Calculations on CaNiGa$_{2}$ (space group Cmcm) with DFT-PBEsol yield a N(E) within ~0.2 eV of E$_{F}$ of 0.455 states/eV per atom.

With LAK, we obtain for CoPt$_{2}$Ni (space group P2/m) (+1.2% isotropic strain within the (001) plane) a N(E) within ~0.2 eV of E$_{F}$ of 0.402 states/eV per atom, an avg. Fermi velocity v$_{F}$ of 6.066 10⁵ m/s, a spin polarisation of the electronic states near the Fermi level of -24.41 % and a largest single-site spin moment (m$_{max}$) of 2.159 Bohr magnetons.